When InAl5As4Sb2 [P3m1, No. 156] is calculated with PET-OMAD-S (machine-learned potential), the elastic constant C44 is 25.34 GPa, the Poisson's ratio (Hill) is 0.291, the empirically estimated Vickers hardness is 4.256 GPa, the v_L (polycrystal) is 4.721 km/s, the transverse wave speed c_T in a polycrystalline solid is 2.565 km/s and the Debye temperature from elastic wave velocities is 289.0 K.

We ran PET-OMat-S (machine-learned potential) on the titanium niobium gallium carbide TiNbGaC [P-6m2, No. 187] and found that its elastic constant C44 is 114.0 GPa, its Poisson's ratio (Hill) is 0.230, its v_L (polycrystal) is 6.622 km/s, its transverse wave speed c_T in a polycrystalline solid is 3.922 km/s and its Debye temperature from elastic wave velocities is 533.4 K.

When the Sc-Hf-Ag compound Sc3HfAg4 [P4/mmm, No. 123] is calculated with MACE-MPA-0 (machine-learned potential), the elastic constant C44 is 49.42 GPa and the Poisson's ratio (Hill) is 0.322.

We ran PET-OMat-S (machine-learned potential) on the Fe-Al-Pt compound Fe9Al2Pt [P-3m1, No. 164] and found that its elastic constant C44 is 35.57 GPa, its Poisson's ratio (Hill) is 0.381, its v_L (polycrystal) is 4.764 km/s, its transverse wave speed c_T in a polycrystalline solid is 2.093 km/s and its Debye temperature from elastic wave velocities is 303.8 K.